With DFT-LDA, we obtain for the NiCoB$_2$(010) surface [Amm2, no. 38] (7.3 Å thick layer) (remark: doubtful: it includes the strain energy of another functional's geometry) a surface energy per unit area of 3.4 J m⁻².